| Crystal | Space group | Case | Method | Remark | Result |
|---|---|---|---|---|---|
| hexagonal MnNiSn | P63/mmc | fixed MnNiGe cell | r²SCAN | - | total magnetic moment per atom 1.18 Bohr magnetons per atom |
| hexagonal Co4RuNi | P-6m2 | - | r²SCAN | - | bulk modulus B0 231 GPa |
| rhombohedral MoNi4 | R-3m | fixed MoPd4 cell | GGA-PBEsol | - | vt (polycrystal) 1.536 km s⁻¹; elastic-constant Debye temperature TD 207.7 K |
| monoclinic MoPt2S4Te2 | C2/m | - | GGA-PBEsol | doubtful: it relaxed to a cell whose proportions differ from the given one's by over 8% | total magnetic moment per atom 0.13 Bohr magnetons per atom |